Simulation summary

[r2SCAN+D3(BJ)-ATM+SOC] ScPt2Cd (I-4m2): enthalpy of formation = -0.9 eV per atom
[r2SCAN+D3(BJ)] LiMg₃Zn₆Al₂ (R3m): enthalpy of formation = -0.1 eV per atom
[r2SCAN] RbKS (Pnma): enthalpy of formation = -1.3 eV per atom
[r2SCAN] BaAs₂Sb (C2/m): enthalpy of formation = -0.7 eV per atom
[r2SCAN+D3(BJ)-ATM] Cs₂MgI₄ (I4/mmm): enthalpy of formation = -1.8 eV per atom
[r2SCAN+D3(BJ)] Mg₂CdZn₂Se₅ (I4̄m2) (remark: doubtful: it includes the strain energy of another functional's geometry): enthalpy of formation = -1.0 eV per atom
[PET-MAD-S 1.6 (machine-learned potential)] HgSn4Se5 (I4/m): enthalpy of formation = -0.4 eV per atom
[HSE06] NbNiB (P6̄2m) (remark: doubtful: it includes the strain energy of another functional's geometry): enthalpy of formation = -0.6 eV per atom
[OFR2] PtCu₂Al₄ (Cmmm): enthalpy of formation = -0.5 eV per atom
[LDA] β-SeO2 (Pmc21) (remark: doubtful: it includes the strain energy of another functional's geometry): enthalpy of formation = -0.9 eV per atom [measured: SeO2 (P42/mbc): formation enthalpy -230 kJ/mol (298 K)]
[r2SCAN] YCu2P2 (P-3m1): enthalpy of formation = -0.8 eV per atom
[r2SCAN] SbFeO₃ (Pm) (remark: not the ground state): enthalpy of formation = -1.4 eV per atom
[LDA] Mg₃Cd₂HgS₆ (P3m1) (remark: doubtful: it includes the strain energy of another functional's geometry): enthalpy of formation = -1.0 eV per atom
[PBEsol] TaIr₃ (P6₃/mmc): enthalpy of formation = -0.7 eV per atom
[RPA@r2SCAN] SiAsH (P3m1): enthalpy of formation = 0.0 eV per atom
[r2SCAN+D3(BJ)-ATM] Fr₂Li₃I₂Br₃ (C2/m): enthalpy of formation = -1.9 eV per atom